Simulation summary

Within r2SCAN, MgPb$_{4}$Te$_{2}$S$_{2}$Se (#12) (remark: doubtful: the cell and its end members may not have kept one structure) is found to have an excess enthalpy over a mechanical mixture of C2/m MgPb$_{4}$S$_{4}$Se and C2/m MgPb$_{4}$Te$_{4}$Se of 35.11 meV per atom. MgPb$_{4}$TeS$_{3}$Se (#8) was studied in TM (remark: doubtful: it includes the strain energy of another functional's geometry), where its excess enthalpy over a mechanical mixture of C2/m MgPb$_{4}$S$_{4}$Se and C2/m MgPb$_{4}$Te$_{4}$Se equals 23.05 meV per atom.